Calculated properties

diffusion of the pair of substitutional S and a vacancy on Co sites along the coincidence interface of Si-terminated CoSi2(111) with Ta-terminated WC-type TaN(0001), domain-matched at 7:12 surface unit cells, 10.9° twist, TaN carrying strains of -2.2% and -2.2% | r2SCAN meta-GGA (remark: this method missed its lab check; an idealized interface; the defect's lowest form includes an antisite, and might come apart; a path might leave an antisite behind; a lower path may exist) | migration barrier along [-101] 3.67 eV | migration barrier along [1-21] 3.67 eV | lowest-direction migration energy relative to bulk 1.26 eV | migration barrier in the easiest direction minus the bulk's, plus the segregation energy -0.06 eV
Ta in Im-3m, Ir migration by the vacancy mechanism, on Ta's site, paired with a vacancy of Ta | RPBE on r²SCAN geometries (remark: not checked against measurements) | migration energy for three-dimensional diffusion 1.94 eV | E_saddle,max (solute hops) − E_min (solute–vacancy pair) 1.94 eV | solute–vacancy binding energy (positive = attractive) 0.32 eV
hafnium boride (HfB2) in P6/mmm, #191, Be diffusing interstitially | PBEsol on r²SCAN geometries (remark: not checked against measurements) | in-plane migration barrier, (001) plane 1.20 eV | upper bound on the 3D migration barrier 1.54 eV | E_int − E_min, with E_int for the true interstitial and E_min for the lowest-energy form, on a host site 0.20 eV | direct interstitial hopping barrier (no intermediate substitutional configuration) 1.00 eV
niobium nitride (NbN) in P-6m2, #187, Fe diffusion by exchange with a vacancy, replacing niobium, with a niobium-site vacancy as its partner | optB86b-vdW on r²SCAN geometries (remark: not checked against measurements; activation energies built on it missed their lab check) | in-plane migration barrier, (001) plane 2.45 eV | upper bound on the 3D migration barrier 3.48 eV | E_saddle,max (solute hops) − E_min (solute–vacancy pair) 1.56 eV